Simulation summary

At the DFT-HSE06 level, the N-P pair (N_O–P_Si) in zircon-type ZrSiO4 shows a total magnetization for charge state q = +2 of 0 μ_B, a total magnetization for charge state q = +1 of 1 μ_B, a total magnetization for charge state q = 0 of 0 μ_B and a total magnetization for charge state q = -2 of 0 μ_B.